{"formula": "Hf2Ti2N4SO", "sg": "Amm2", "xc": "SCAN", "remark": "doubtful: the cell and its end members may not have kept one structure", "enthalpy of mixing ΔH_mix from the I4mm end members HfTiN2O and HfTiN2S [meV/atom]": 69.53}